{"compound": "near-interface Si dangling bond with three Si back-bonds at SiO2/Si(001) in model 3", "system": "0.8 Å into the Si from interface 2, total charge 0, reaction: Si• + HCl → Si-Cl + H", "method": "LC-ωPBE", "remark": "one path at one site in one model; the start was held apart, and is no minimum; the released atom ends up bonded, not free; may include a change elsewhere in the stack; not checked against measurements", "IS energy referenced to the separated reactants, neutral dangling bond and gas-phase HCl [eV]": 1.17}